Crystal	System	Method	Remark	Absolute IR intensity A per cell (E-field perpendicular to the surface) [km/mol]
hydroxylated m-HfO$_2$($\bar{1}$11) surface (OH coverage: 2.3 nm⁻² terminal, 2.3 nm⁻² bridging)	band of the bend of OH bonded to Hf (one mode per cell) at the reacting site before the step O-H* + Ru(EtCp)(dmpd) → O-Ru(EtCp)* + Hdmpd (dmpd = 2,4-dimethylpentadienyl), 1.3 nm² cell	rev-vdW-DF2	not checked against measurements	24